* slab model of the orthorhombic Pca21 HfO<sub>2</sub> (001) surface (free-standing, 6 cation layers), polar axis c, with 1 × (Cl⁻ added on the positive face and H⁺ added on the negative face) per 26 Å² cell: r2SCAN+rVV10 (remark: not checked against measurements) average bond length in cation layer 1 from the positive polar surface 2.097 Å, average bond length in cation layer 2 from the positive polar surface 2.144 Å, average bond length in cation layer 3 from the positive polar surface 2.132 Å, average bond length in cation layer 4 from the positive polar surface 2.132 Å, average bond length in cation layer 5 from the positive polar surface 2.132 Å, average bond length in cation layer 6 from the positive polar surface 2.096 Å